Relaxed structures from a DFT study of P on N's site at the threading edge (a-type) dislocation in GaN (P63mc)

They can include metastable forms and reference structures, such as a clean host or a free molecule. Learned potentials proposed many of the starting structures, and made any amorphous part.

The defect in the dipole's cell (Ga340N339P), relaxed in r2SCAN:
680
Lattice="27.1075 0 -0.0001 1.6682 27.6389 -0.0003 0 0 10.3674" pbc="T T T"
Ga 19.418 0.195 0.001
Ga 22.779 0.181 -0.001
Ga 16.009 0.385 0.006
Ga 12.628 0.561 0.003
Ga 5.896 0.7 0
Ga 9.252 0.712 0.001
Ga 14.432 3.131 -0.001
Ga 7.581 3.473 -0.001
Ga 18.035 8.447 -0.001
Ga 21.159 8.378 -0.001
Ga 22.715 11.146 -0.001
Ga 19.644 11.187 0.001
Ga 16.616 11.343 0.001
Ga 18.185 14.088 0.003
Ga 15.206 14.309 0.001
Ga 12.226 14.525 -0.001
Ga 22.72 16.605 0.002
Ga 19.744 16.788 0.013
Ga 16.79 17.069 0.008
Ga 13.786 17.259 0.005
Ga 10.737 17.382 0.001
Ga 24.138 19.411 0.002
Ga 18.473 19.826 0.021
Ga 15.433 19.991 0.012
Ga 12.339 20.117 0.005
Ga 9.211 20.174 0
Ga 17.281 22.663 0.01
Ga 14.059 22.814 0.004
Ga 10.836 22.902 0.001
Ga 22.73 25.031 0.017
Ga 19.236 25.297 0.017
Ga 15.872 25.441 0.005
Ga 9.235 25.642 0
Ga 12.538 25.588 0.002
Ga 20.381 22.606 0.067
Ga 21.344 19.377 0.248
P 22.312 21.485 0.435
N 21.16 8.381 1.948
N 24.295 8.399 1.946
N 18.034 8.455 1.949
N 27.408 8.516 1.944
N 14.947 8.611 1.947
N 3.341 8.734 1.937
N 11.937 8.832 1.934
N 6.171 9.143 1.892
N 9.123 9.212 1.884
N 19.649 11.199 1.942
N 22.714 11.155 1.939
N 25.767 11.244 1.937
N 16.623 11.362 1.944
N 1.665 11.453 1.935
N 13.634 11.575 1.94
N 4.597 11.771 1.922
N 10.699 11.847 1.921
N 7.639 11.931 1.916
N 21.194 13.921 1.93
N 24.224 13.962 1.929
N 18.197 14.106 1.943
N 27.213 14.174 1.93
N 15.22 14.334 1.944
N 3.069 14.457 1.93
N 12.24 14.548 1.936
N 6.106 14.63 1.929
N 9.189 14.658 1.931
N 22.704 16.638 1.917
N 19.75 16.8 1.94
N 25.671 16.868 1.916
N 16.801 17.089 1.948
N 1.525 17.165 1.929
N 4.564 17.345 1.934
N 13.796 17.278 1.945
N 7.65 17.419 1.938
N 10.741 17.395 1.941
N 24.008 19.473 1.911
N 26.97 19.856 1.925
N 2.946 20.047 1.936
N 6.07 20.15 1.942
N 9.212 20.175 1.946
N 25.032 22.469 1.925
N 28.238 22.672 1.94
N 4.373 22.824 1.947
N 22.777 0.147 1.969
N 19.424 0.162 1.97
N 16.014 0.347 1.969
N 26.194 0.312 1.961
N 2.498 0.502 1.961
N 12.629 0.53 1.967
N 5.894 0.677 1.968
N 9.25 0.692 1.97
N 17.801 2.937 1.964
N 21.117 2.875 1.962
N 24.434 2.908 1.961
N 0.704 3.051 1.961
N 14.432 3.102 1.964
N 4.12 3.249 1.966
N 11.031 3.299 1.968
N 7.579 3.463 1.98
N 19.509 5.633 1.957
N 22.761 5.613 1.956
N 16.243 5.732 1.959
N 26.033 5.676 1.957
N 2.252 5.832 1.961
N 12.925 5.909 1.962
N 5.668 6.103 1.973
N 9.513 6.185 1.971
N 18.559 19.804 1.962
N 15.462 19.992 1.956
N 12.348 20.121 1.951
N 20.382 22.495 1.97
N 17.26 22.636 1.966
N 14.051 22.803 1.959
N 7.608 22.9 1.952
N 10.833 22.893 1.955
N 22.758 24.976 1.987
N 19.245 25.243 1.979
N 26.267 25.215 1.959
N 2.566 25.409 1.955
N 15.871 25.411 1.966
N 5.92 25.565 1.958
N 9.233 25.624 1.962
N 12.537 25.568 1.964
Ga 22.517 18.448 2.532
Ga 19.984 18.645 2.543
Ga 23.59 21.288 2.503
Ga 19.449 2.018 2.592
Ga 22.775 2.005 2.59
Ga 26.152 2.149 2.591
Ga 16.078 2.181 2.595
Ga 2.451 2.337 2.594
Ga 12.692 2.37 2.596
Ga 5.881 2.532 2.598
Ga 9.28 2.55 2.598
Ga 21.129 4.719 2.591
Ga 17.854 4.781 2.591
Ga 24.408 4.752 2.59
Ga 0.624 4.883 2.591
Ga 14.539 4.935 2.592
Ga 4.013 5.08 2.597
Ga 11.155 5.136 2.596
Ga 7.564 5.323 2.635
Ga 19.574 7.474 2.593
Ga 22.733 7.453 2.592
Ga 25.891 7.513 2.592
Ga 16.436 7.57 2.594
Ga 1.907 7.653 2.593
Ga 13.345 7.728 2.594
Ga 4.94 7.866 2.595
Ga 10.351 7.937 2.591
Ga 21.17 10.214 2.593
Ga 24.265 10.231 2.591
Ga 18.089 10.291 2.595
Ga 27.334 10.351 2.59
Ga 15.057 10.453 2.593
Ga 3.238 10.571 2.587
Ga 12.068 10.668 2.588
Ga 6.157 10.939 2.587
Ga 9.152 10.992 2.585
Ga 19.649 13.021 2.594
Ga 22.719 12.975 2.589
Ga 25.775 13.069 2.586
Ga 16.642 13.2 2.594
Ga 1.67 13.29 2.584
Ga 13.662 13.416 2.59
Ga 4.632 13.584 2.587
Ga 7.654 13.727 2.588
Ga 10.688 13.654 2.59
Ga 21.186 15.719 2.589
Ga 24.243 15.775 2.583
Ga 18.199 15.937 2.599
Ga 27.234 16.003 2.581
Ga 15.238 16.178 2.594
Ga 3.094 16.283 2.584
Ga 6.125 16.446 2.588
Ga 12.238 16.372 2.593
Ga 9.19 16.474 2.591
Ga 25.595 18.677 2.586
Ga 16.941 18.927 2.598
Ga 1.465 18.997 2.578
Ga 13.867 19.109 2.594
Ga 4.536 19.171 2.585
Ga 7.647 19.245 2.588
Ga 10.766 19.222 2.592
Ga 18.841 21.647 2.604
Ga 26.699 21.675 2.588
Ga 15.617 21.828 2.594
Ga 2.795 21.873 2.581
Ga 6.01 21.98 2.585
Ga 9.219 22.007 2.589
Ga 12.42 21.954 2.592
Ga 20.897 24.192 2.601
Ga 24.6 24.269 2.579
Ga 17.51 24.465 2.584
Ga 28.028 24.494 2.579
Ga 14.167 24.638 2.591
Ga 4.281 24.655 2.584
Ga 7.59 24.736 2.588
Ga 10.872 24.73 2.591
Ga 22.758 26.873 2.59
Ga 26.192 27.049 2.589
Ga 19.341 27.063 2.594
Ga 2.502 27.24 2.588
Ga 15.949 27.246 2.594
Ga 5.897 27.405 2.59
Ga 12.577 27.412 2.593
Ga 9.243 27.469 2.592
Ga 7.667 8.439 2.716
N 23.501 21.29 4.418
N 21.13 4.734 4.549
N 24.408 4.771 4.548
N 0.619 4.908 4.549
N 19.577 7.474 4.54
N 22.732 7.456 4.539
N 25.885 7.515 4.537
N 1.893 7.647 4.531
N 16.447 7.565 4.538
N 13.37 7.714 4.532
N 4.912 7.844 4.523
N 10.392 7.907 4.518
N 7.677 8.148 4.512
N 21.169 10.208 4.535
N 24.268 10.226 4.532
N 18.086 10.28 4.536
N 27.342 10.337 4.53
N 15.054 10.434 4.535
N 3.25 10.552 4.526
N 12.064 10.647 4.527
N 6.176 10.893 4.506
N 9.142 10.952 4.501
N 19.644 13.013 4.531
N 22.719 12.969 4.527
N 25.79 13.053 4.523
N 16.631 13.181 4.535
N 1.689 13.27 4.524
N 13.648 13.393 4.533
N 4.652 13.559 4.519
N 10.676 13.63 4.521
N 7.658 13.705 4.516
N 21.183 15.727 4.523
N 24.262 15.753 4.512
N 18.187 15.92 4.538
N 27.249 15.987 4.519
N 15.225 16.152 4.538
N 3.11 16.263 4.523
N 6.132 16.431 4.525
N 12.226 16.352 4.533
N 9.187 16.459 4.528
N 22.692 18.415 4.457
N 19.811 18.639 4.494
N 25.634 18.677 4.507
N 16.888 18.912 4.543
N 1.481 18.984 4.52
N 13.846 19.096 4.541
N 4.542 19.163 4.53
N 7.647 19.238 4.534
N 10.758 19.213 4.538
N 26.655 21.683 4.546
N 2.78 21.878 4.539
N 6.005 21.986 4.542
N 9.219 22.011 4.545
N 12.425 21.956 4.55
N 28.02 24.521 4.545
N 4.277 24.676 4.547
N 7.589 24.752 4.55
N 19.447 2.043 4.557
N 22.779 2.031 4.555
N 16.081 2.207 4.556
N 26.153 2.18 4.552
N 2.451 2.371 4.556
N 12.692 2.398 4.56
N 5.883 2.555 4.566
N 9.279 2.571 4.568
N 17.857 4.797 4.55
N 14.548 4.953 4.551
N 4.01 5.109 4.559
N 11.161 5.159 4.559
N 7.572 5.333 4.592
N 18.86 21.62 4.575
N 15.634 21.825 4.557
N 20.946 24.274 4.571
N 24.583 24.304 4.552
N 17.514 24.489 4.559
N 10.873 24.744 4.553
N 14.169 24.654 4.556
N 22.763 26.909 4.566
N 19.348 27.096 4.561
N 26.193 27.079 4.555
N 2.503 27.274 4.552
N 15.95 27.274 4.559
N 5.899 27.432 4.555
N 12.576 27.434 4.559
N 9.243 27.49 4.558
Ga 24.056 19.586 5.084
Ga 24.859 22.446 5.112
Ga 19.423 0.193 5.187
Ga 22.78 0.18 5.181
Ga 26.194 0.345 5.181
Ga 16.016 0.373 5.189
Ga 2.499 0.535 5.182
Ga 12.631 0.558 5.186
Ga 5.896 0.699 5.183
Ga 9.253 0.711 5.185
Ga 21.116 2.895 5.182
Ga 24.436 2.934 5.18
Ga 17.799 2.961 5.183
Ga 0.703 3.082 5.181
Ga 14.435 3.126 5.183
Ga 4.122 3.283 5.181
Ga 11.033 3.33 5.182
Ga 7.582 3.472 5.183
Ga 19.51 5.642 5.18
Ga 22.76 5.624 5.18
Ga 16.248 5.741 5.178
Ga 26.03 5.69 5.177
Ga 2.247 5.846 5.174
Ga 12.934 5.917 5.172
Ga 5.671 6.126 5.17
Ga 9.508 6.218 5.167
Ga 18.036 8.448 5.183
Ga 21.159 8.379 5.183
Ga 24.294 8.396 5.181
Ga 27.406 8.506 5.181
Ga 14.954 8.595 5.183
Ga 3.337 8.715 5.181
Ga 11.949 8.808 5.179
Ga 6.21 9.087 5.163
Ga 9.102 9.157 5.156
Ga 22.714 11.149 5.183
Ga 19.645 11.19 5.186
Ga 25.776 11.23 5.181
Ga 16.616 11.344 5.185
Ga 1.678 11.434 5.178
Ga 13.627 11.551 5.181
Ga 4.621 11.742 5.174
Ga 10.684 11.819 5.175
Ga 7.644 11.906 5.173
Ga 21.191 13.922 5.187
Ga 24.235 13.946 5.179
Ga 18.186 14.088 5.189
Ga 27.231 14.157 5.175
Ga 15.205 14.309 5.185
Ga 3.091 14.434 5.176
Ga 12.225 14.525 5.183
Ga 6.118 14.613 5.177
Ga 9.185 14.641 5.179
Ga 22.723 16.636 5.171
Ga 19.74 16.801 5.191
Ga 25.681 16.864 5.17
Ga 1.54 17.147 5.173
Ga 16.783 17.069 5.193
Ga 4.574 17.332 5.178
Ga 13.784 17.259 5.189
Ga 7.652 17.409 5.181
Ga 10.735 17.382 5.185
Ga 18.464 19.801 5.208
Ga 26.993 19.855 5.163
Ga 2.951 20.042 5.174
Ga 15.431 19.987 5.193
Ga 6.071 20.149 5.18
Ga 12.338 20.116 5.187
Ga 9.21 20.173 5.183
Ga 17.289 22.66 5.206
Ga 28.207 22.688 5.166
Ga 4.364 22.837 5.177
Ga 14.065 22.813 5.19
Ga 7.607 22.911 5.181
Ga 10.837 22.902 5.185
Ga 22.764 25.032 5.193
Ga 26.255 25.237 5.177
Ga 19.245 25.271 5.199
Ga 2.561 25.439 5.178
Ga 15.877 25.435 5.188
Ga 5.92 25.587 5.18
Ga 9.235 25.641 5.183
Ga 12.541 25.586 5.185
Ga 20.392 22.583 5.313
Ga 21.325 19.291 5.371
N 24.108 19.512 7.04
N 26.191 0.308 7.145
N 2.497 0.501 7.145
N 17.8 2.938 7.148
N 21.117 2.876 7.145
N 24.435 2.909 7.145
N 0.703 3.049 7.144
N 14.432 3.102 7.147
N 4.12 3.249 7.149
N 19.509 5.635 7.141
N 22.761 5.614 7.14
N 16.243 5.733 7.143
N 26.033 5.677 7.14
N 2.252 5.831 7.144
N 12.926 5.909 7.146
N 21.16 8.384 7.132
N 24.295 8.401 7.13
N 18.035 8.458 7.133
N 27.408 8.516 7.127
N 14.948 8.613 7.13
N 3.341 8.733 7.121
N 11.937 8.832 7.117
N 6.171 9.143 7.076
N 9.123 9.212 7.067
N 19.651 11.207 7.126
N 22.712 11.162 7.123
N 25.767 11.244 7.12
N 16.625 11.367 7.128
N 1.665 11.452 7.118
N 13.634 11.575 7.123
N 4.597 11.771 7.106
N 10.699 11.847 7.105
N 7.639 11.931 7.1
N 21.196 13.946 7.117
N 24.226 13.962 7.11
N 18.202 14.119 7.126
N 27.214 14.172 7.112
N 15.22 14.333 7.127
N 3.069 14.456 7.114
N 12.24 14.547 7.12
N 6.106 14.63 7.113
N 9.189 14.657 7.115
N 22.72 16.663 7.093
N 19.759 16.864 7.129
N 25.679 16.867 7.101
N 16.793 17.093 7.134
N 1.53 17.167 7.114
N 4.566 17.346 7.118
N 13.793 17.278 7.129
N 7.65 17.419 7.121
N 10.74 17.395 7.125
N 18.454 19.824 7.143
N 27.018 19.867 7.103
N 15.423 20.002 7.135
N 2.961 20.051 7.116
N 12.335 20.123 7.132
N 6.074 20.152 7.124
N 9.209 20.176 7.129
N 24.905 22.449 7.105
N 20.513 22.49 7.148
N 28.221 22.68 7.121
N 4.368 22.826 7.13
N 14.059 22.806 7.143
N 7.607 22.901 7.135
N 10.834 22.894 7.139
N 26.254 25.198 7.145
N 2.562 25.408 7.139
N 15.872 25.413 7.149
N 5.919 25.565 7.142
N 9.233 25.624 7.145
N 12.537 25.569 7.147
N 19.424 0.164 7.156
N 22.778 0.15 7.151
N 16.014 0.347 7.15
N 12.629 0.531 7.15
N 5.894 0.677 7.151
N 9.25 0.693 7.154
N 11.031 3.299 7.152
N 7.579 3.463 7.164
N 5.668 6.103 7.156
N 9.513 6.185 7.155
N 21.363 19.597 7.17
N 17.292 22.646 7.152
N 22.763 24.995 7.168
N 19.244 25.243 7.153
Ga 25.665 18.678 7.734
Ga 26.69 21.674 7.734
Ga 19.448 2.021 7.777
Ga 22.776 2.008 7.774
Ga 26.15 2.146 7.774
Ga 16.078 2.182 7.778
Ga 2.45 2.336 7.777
Ga 12.691 2.37 7.78
Ga 5.881 2.532 7.781
Ga 9.28 2.551 7.782
Ga 21.129 4.72 7.775
Ga 17.853 4.783 7.775
Ga 24.408 4.752 7.774
Ga 0.623 4.883 7.775
Ga 14.54 4.936 7.775
Ga 4.013 5.08 7.781
Ga 11.155 5.136 7.779
Ga 7.564 5.323 7.818
Ga 19.574 7.475 7.777
Ga 22.733 7.454 7.776
Ga 25.89 7.514 7.775
Ga 16.437 7.572 7.777
Ga 1.907 7.653 7.776
Ga 13.345 7.729 7.777
Ga 4.94 7.866 7.778
Ga 10.351 7.937 7.775
Ga 21.17 10.217 7.777
Ga 24.264 10.234 7.774
Ga 18.091 10.295 7.778
Ga 27.334 10.351 7.773
Ga 15.059 10.455 7.777
Ga 3.238 10.57 7.771
Ga 12.069 10.667 7.771
Ga 6.157 10.938 7.771
Ga 9.152 10.992 7.769
Ga 19.654 13.033 7.777
Ga 22.716 12.983 7.772
Ga 25.776 13.068 7.77
Ga 16.646 13.206 7.778
Ga 1.671 13.288 7.767
Ga 13.662 13.416 7.774
Ga 4.633 13.583 7.771
Ga 7.654 13.726 7.772
Ga 10.688 13.653 7.774
Ga 21.19 15.756 7.768
Ga 24.25 15.768 7.764
Ga 18.208 15.954 7.776
Ga 27.242 15.998 7.762
Ga 15.235 16.175 7.779
Ga 3.098 16.282 7.768
Ga 6.126 16.446 7.772
Ga 12.236 16.371 7.777
Ga 9.19 16.473 7.774
Ga 22.7 18.441 7.784
Ga 19.845 18.704 7.826
Ga 16.882 18.936 7.787
Ga 1.494 18.999 7.765
Ga 13.846 19.112 7.78
Ga 4.545 19.173 7.768
Ga 7.648 19.245 7.772
Ga 10.759 19.223 7.776
Ga 23.669 21.173 7.778
Ga 18.89 21.641 7.767
Ga 15.631 21.831 7.776
Ga 2.789 21.874 7.759
Ga 6.009 21.981 7.768
Ga 9.219 22.008 7.772
Ga 12.423 21.955 7.775
Ga 20.91 24.24 7.784
Ga 24.575 24.272 7.766
Ga 17.509 24.473 7.777
Ga 28.024 24.498 7.765
Ga 14.167 24.64 7.776
Ga 4.28 24.656 7.768
Ga 7.589 24.737 7.772
Ga 10.872 24.731 7.774
Ga 22.761 26.885 7.777
Ga 26.188 27.043 7.768
Ga 19.338 27.067 7.78
Ga 2.501 27.24 7.771
Ga 15.948 27.248 7.778
Ga 5.897 27.405 7.773
Ga 12.577 27.412 7.777
Ga 9.243 27.47 7.776
Ga 7.668 8.438 7.899
N 19.448 2.047 9.741
N 22.78 2.033 9.739
N 16.076 2.217 9.739
N 26.154 2.181 9.735
N 2.452 2.371 9.739
N 12.69 2.401 9.744
N 5.883 2.555 9.75
N 21.131 4.735 9.733
N 17.856 4.799 9.734
N 24.408 4.771 9.732
N 0.62 4.908 9.732
N 14.546 4.957 9.734
N 4.01 5.108 9.742
N 11.16 5.161 9.743
N 19.577 7.474 9.724
N 22.732 7.455 9.723
N 25.885 7.514 9.72
N 1.893 7.646 9.715
N 16.446 7.566 9.722
N 13.369 7.715 9.715
N 4.913 7.843 9.707
N 10.393 7.908 9.702
N 7.678 8.147 9.695
N 21.169 10.207 9.718
N 24.269 10.223 9.715
N 18.086 10.279 9.719
N 27.344 10.335 9.713
N 15.054 10.434 9.718
N 3.252 10.55 9.71
N 12.064 10.648 9.71
N 6.177 10.892 9.689
N 9.143 10.953 9.685
N 19.642 13.009 9.714
N 22.721 12.965 9.709
N 25.794 13.047 9.707
N 16.631 13.18 9.718
N 1.696 13.263 9.707
N 13.649 13.393 9.717
N 4.654 13.557 9.703
N 10.676 13.631 9.705
N 7.66 13.705 9.7
N 21.183 15.717 9.697
N 24.269 15.74 9.693
N 18.189 15.917 9.713
N 27.268 15.97 9.699
N 15.228 16.154 9.723
N 3.117 16.26 9.706
N 6.136 16.43 9.709
N 12.227 16.352 9.717
N 9.189 16.458 9.712
N 22.709 18.383 9.703
N 25.694 18.642 9.669
N 16.892 18.916 9.735
N 1.501 18.98 9.708
N 13.847 19.097 9.728
N 4.55 19.161 9.714
N 7.65 19.238 9.718
N 10.759 19.213 9.723
N 23.684 21.218 9.701
N 18.819 21.642 9.725
N 26.703 21.672 9.696
N 15.621 21.828 9.737
N 2.794 21.876 9.718
N 6.01 21.986 9.724
N 9.219 22.011 9.728
N 12.421 21.956 9.732
N 24.586 24.29 9.738
N 20.885 24.372 9.739
N 17.504 24.503 9.748
N 28.023 24.52 9.732
N 4.279 24.676 9.731
N 10.872 24.745 9.737
N 14.165 24.657 9.741
N 7.59 24.752 9.734
N 19.331 27.124 9.743
N 26.193 27.085 9.734
N 2.503 27.275 9.735
N 15.945 27.28 9.743
N 5.899 27.432 9.739
N 12.574 27.436 9.743
N 9.243 27.49 9.741
N 9.278 2.572 9.751
N 7.571 5.333 9.775
N 19.825 18.629 9.764
N 22.766 26.912 9.753
Ga 6.21 9.086 10.346
Ga 9.103 9.158 10.34
Ga 26.195 0.348 10.365
Ga 2.5 0.536 10.366
Ga 21.117 2.896 10.365
Ga 24.436 2.935 10.364
Ga 17.798 2.962 10.366
Ga 0.704 3.082 10.364
Ga 4.122 3.283 10.365
Ga 11.031 3.331 10.365
Ga 19.51 5.642 10.364
Ga 22.76 5.624 10.363
Ga 16.247 5.741 10.362
Ga 26.03 5.689 10.361
Ga 2.247 5.845 10.358
Ga 12.933 5.919 10.356
Ga 5.671 6.125 10.354
Ga 9.507 6.219 10.35
Ga 24.294 8.395 10.365
Ga 27.407 8.504 10.365
Ga 14.954 8.595 10.366
Ga 3.338 8.713 10.364
Ga 11.949 8.809 10.363
Ga 25.778 11.226 10.365
Ga 1.68 11.43 10.362
Ga 13.627 11.551 10.365
Ga 4.622 11.741 10.358
Ga 10.684 11.819 10.359
Ga 7.645 11.906 10.357
Ga 21.19 13.915 10.366
Ga 24.239 13.936 10.365
Ga 27.238 14.145 10.36
Ga 3.094 14.431 10.36
Ga 6.119 14.612 10.361
Ga 9.186 14.641 10.363
Ga 25.702 16.828 10.355
Ga 1.549 17.141 10.358
Ga 4.578 17.33 10.362
Ga 7.654 17.409 10.365
Ga 27.02 19.846 10.356
Ga 2.964 20.042 10.362
Ga 6.076 20.149 10.365
Ga 25.047 22.496 10.353
Ga 28.239 22.689 10.354
Ga 4.372 22.838 10.361
Ga 7.609 22.911 10.365
Ga 26.263 25.254 10.364
Ga 2.566 25.442 10.363
Ga 5.922 25.588 10.365
